| Crystal | Case | Theory | Remark | Result |
|---|---|---|---|---|
| COOH adsorbed on the Rh(111) surface precovered with 6.0 × 10^14 Cl atoms/cm² | cell cross-section 1.01 nm^2 | rev-vdW-DF2 | this method missed its lab check on clean surfaces | formation energy (against H2O(g), CH4(g) and H2(g)) 1.32 eV; change in adsorption energy from the clean surface (positive if weaker) 0.16 eV |
| RuH2 adsorbed on the Ru (0001) facet | - | optB88-vdW//rev-vdW-DF2 | the same calculation in rev-vdW-DF2 missed its lab check | formation energy (against Ru(s) and H2(g)) 0.48 eV |
| O interstitial defect in a low-density amorphous InGaZnO4 network (4.75 g cm⁻³) | at a site where it rests at charge 0 as a peroxide ion, with O bonded to Ga at 1.94 Å, Zn at 2.21 Å, and O bonded to Ga at 2.05 Å, In at 2.21 Å, Fermi level at the conduction band minimum, against ½O2 | r²SCAN | a learned potential made the glass; not checked against measurements, and a related check on crystals missed; one site in one model | formation energy (charge 0) 0.64 eV |
| oxygen interstitial (O_i) in a-In-Ga-Zn-O with In:Ga:Zn = 3:1:1 | at a site where it rests at charge 0 as a peroxide ion, with O bonded to Zn at 2.00 Å, In at 2.19 Å, In at 2.21 Å, and O bonded to In at 2.33 Å, In at 2.42 Å, Zn at 2.50 Å, In at 2.55 Å, Fermi level at the conduction band minimum, against ½O2 | r²SCAN | a learned potential made the glass; not checked against measurements, and a related check on crystals missed; one site in one model | formation energy (charge 0) 0.83 eV; formation energy (charge -2) -0.13 eV |
| CH3C(C)(CH3)NH2 adsorbed on the Mo (110) facet | - | optB88-vdW//rev-vdW-DF2 | the same calculation in rev-vdW-DF2 missed its lab check | formation energy (against CH4(g), NH3(g) and H2(g)) 1.66 eV |
| C2H5 adsorbed on Al/Sc-terminated Al3Sc(111) precovered with 13.8 Al per nm² | 1.16 nm² cell | r2SCAN+rVV10//rev-vdW-DF2 | the same calculation in rev-vdW-DF2 missed its lab check on clean surfaces | formation energy (against CH4(g) and H2(g)) 1.18 eV; change in adsorption energy from the clean surface (positive if weaker) 0.18 eV |
| NH2 adsorbed on the Cu (111) facet | - | rev-vdW-DF2 | this method missed its lab check | formation energy (against NH3(g) and H2(g)) 0.07 eV |
| Mo(NH)(OH)Cl2 adsorbed on the Mo/N-terminated (001) surface of β-Mo2N | - | optB88-vdW//rev-vdW-DF2 | the same calculation in rev-vdW-DF2 missed its lab check; the program warned about an electronic state | formation energy (against Mo(s), HCl(g), NH3(g), H2O(g) and H2(g)) -5.43 eV |
| Ti(CH3)Cp adsorbed on N/Ti-terminated TiN(100) | - | optB88-vdW//rev-vdW-DF2 | the same calculation in rev-vdW-DF2 missed its lab check | formation energy (against Ti(s), CH4(g) and H2(g)) 4.47 eV |
| NH2 on Ir(111) with 1.9 preadsorbed MeCp ligands per nm² | cell cross-section 1.61 nm^2 | optB88-vdW//rev-vdW-DF2 | the same calculation in rev-vdW-DF2 missed its lab check on clean surfaces | formation energy (against NH3(g) and H2(g)) -0.20 eV |
| Co(CH3C(CH2)CH3)(tmeda)Cl adsorbed on Al/Co-terminated CoAl(110) | tmeda: tetramethylethylenediamine | RPBE//rev-vdW-DF2 | the same calculation in rev-vdW-DF2 missed its lab check; a bond is so stretched that an adsorbate may be little more than its pieces | formation energy (against Co(s), CH4(g), NH3(g), HCl(g) and H2(g)) 11.70 eV |
| Ta(CH3OH)(NH2) adsorbed on the nitrogen-terminated (10-11) face of epsilon-phase TaN | - | r2SCAN+rVV10//rev-vdW-DF2 | the same calculation in rev-vdW-DF2 missed its lab check | formation energy (against Ta(s), CH4(g), H2O(g), NH3(g) and H2(g)) -0.79 eV |
| substitutional hydrogen on an oxygen site, H_O, in amorphous indium gallium zinc oxide (In:Ga:Zn = 2:1:1) | mean over sites, EF = E_CBM, vs. ½O2 and ½H2 | HSE06 (relaxed in HSE06) | a learned potential made the glass; not checked against measurements; some of its traps are shallow in r2SCAN, and may ionise in a larger cell | formation energy (charge -1) 4.75 eV |
| CHCCHCHC adsorbed on the Ni (111) facet | - | r2SCAN+rVV10//rev-vdW-DF2 | the same calculation in rev-vdW-DF2 missed its lab check | formation energy (against CH4(g) and H2(g)) 6.21 eV |
| SiHBr2(ads) on HfSi(210) (Si-term., b < c < a) | - | r2SCAN+rVV10//rev-vdW-DF2 | the same calculation in rev-vdW-DF2 missed its lab check; some starts fell apart, so it may be short-lived | formation energy (against HBr(g), SiH4(g) and H2(g)) -3.51 eV |
| AlI4(ads) on Al3Ta(110) with Al termination | - | rev-vdW-DF2 | this method missed its lab check; a bond is so stretched that an adsorbate may be little more than its pieces; some starts fell apart, so it may be short-lived | formation energy (against Al(s), HI(g) and H2(g)) -6.45 eV |